| crystal | system | method | substitution energy [eV] |
|---|---|---|---|
| full-Heusler HfNi$_{2}$Sn | Hf-site Nb, 1 of 8 replaced | r2SCAN | 1.0 |